| formula | space group | method | result |
|---|---|---|---|
| NaTlBe2F6 | C2/c | DFT (r2SCAN) | m_e* (4° from [001]) 0.73 mₑ; electron effective mass along [010] 0.85 mₑ; electron effective mass m* along a direction tilted 4° from the reciprocal axis a* 0.91 mₑ |
| Na3LiPu3S8 | R-3m | DFT (r2SCAN) | electron eff. mass (ab plane) 16 mₑ |